compound & system & functional & remark & C_Q (e²qQ/h) of ¹⁷O [MHz] & η (EFG) \\
\hline
amorphous InGaZnO$_{4}$ quenched at 3 K/ps & O atom (bonded to 2 Ga and 1 Zn at 1.86 to 1.98 Å), defect-free, quenched sample 4 & r²SCAN & such values missed their lab check; a learned potential made the glass & 5.08 & 0.49 \\